Simulation summary

With GGA-PBE, we obtain for the (10-10) surface plane of trigonal NiZnSn2 (P-3m1) (3.7 Å thick) a work function of 4.26 eV. With AM05, we obtain for the (111) surface plane of cubic VZn3 (Pm-3m) (8.7 Å thick) a work function of 3.71 eV.